InGa2Sb2As (Imm2, No. 44) / DFT (PBEsol) / energy of formation -0.15 eV/atom